crystal & space group & case & functional & remark & result \\
\hline
triclinic Mo₄Cu₂Sr₃O₁₆ & P1 & (001) slab & r2SCAN+U & - & ΔE_ads(H₂O) at a metal/metalloid cation site -0.95 eV; ΔE_ads(CO) at a metal/metalloid cation site -1.24 eV; cation-site adsorption energy of CO relative to that of H₂O -0.29 eV \\
monoclinic titanium(IV) oxide & C2/m & (111) slab, on: cation & r2SCAN & - & ΔE_ads(H₂O) at a metal/metalloid cation site -0.92 eV; ΔE_ads(NH₃) at a metal/metalloid cation site -1.23 eV; cation-site adsorption energy of H₂O relative to that of NH₃ 0.31 eV \\
orthorhombic tungstic oxide & Pmn2₁ & (010) slab, on: cation & r2SCAN & - & ΔE_ads(H₂O) at a metal/metalloid cation site -0.93 eV; cation-site adsorption energy of H₂O relative to that of NH₃ 0.34 eV \\
orthorhombic Pt₃CdO₆ & Cmmm & (021) slab, on: cation & r2SCAN & - & ΔE_ads(H₂O) at a metal/metalloid cation site -1.16 eV; ΔE_ads(NH₃) at a metal/metalloid cation site -1.82 eV; cation-site adsorption energy of H₂O relative to that of NH₃ 0.66 eV \\
monoclinic MoRhYO₆ & P2₁/c & (031) slab & r2SCAN & with the H2O split & ΔE_ads(H₂O) at a metal/metalloid cation site -1.58 eV; cation-site adsorption energy of H₂O relative to that of NH₃ 0.58 eV \\
triclinic ZnFe₂Se₄O₁₆ & P1̄ & (001) slab, on: cation & r2SCAN+U & - & ΔE_ads(H₂O) at a metal/metalloid cation site -0.82 eV; ΔE_ads(NH₃) at a metal/metalloid cation site -1.43 eV; cation-site adsorption energy of H₂O relative to that of NH₃ 0.60 eV \\
orthorhombic Ti₄Sr₃O₁₁ & Cmmm & (010) slab, on: cation & r2SCAN & with the H2O split & ΔE_ads(H₂O) at a metal/metalloid cation site -1.16 eV; cation-site adsorption energy of H₂O relative to that of NH₃ -0.11 eV \\
monoclinic mercuric molybdate & C2/c & (100) slab, on: cation & r2SCAN+U & - & ΔE_ads(H₂O) at a metal/metalloid cation site -0.65 eV \\
orthorhombic dititanium trioxide & Immm & (103) slab, on: cation & r2SCAN+U & with the H2O split & ΔE_ads(H₂O) at a metal/metalloid cation site -0.97 eV; cation-site adsorption energy of H₂O relative to that of NH₃ 0.08 eV \\
triclinic Fe₂Se₃O₁₀ & P1̄ & (110) slab, on: cation & r2SCAN+U & - & ΔE_ads(H₂O) at a metal/metalloid cation site -0.71 eV; ΔE_ads(NH₃) at a metal/metalloid cation site -1.04 eV; cation-site adsorption energy of H₂O relative to that of NH₃ 0.34 eV \\
monoclinic W₂PtMgY₂O₁₂ & P2₁ & (103) slab, on: cation & r2SCAN & - & ΔE_ads(H₂O) at a metal/metalloid cation site -2.17 eV; ΔE_ads(NH₃) at a metal/metalloid cation site -2.73 eV; cation-site adsorption energy of H₂O relative to that of NH₃ 0.56 eV \\
rhombohedral MoTeO₆ & R3̄ & (011̄2) slab, on: cation & r2SCAN+U & - & ΔE_ads(H₂O) at a metal/metalloid cation site -1.03 eV; ΔE_ads(NH₃) at a metal/metalloid cation site -1.52 eV; cation-site adsorption energy of H₂O relative to that of NH₃ 0.50 eV \\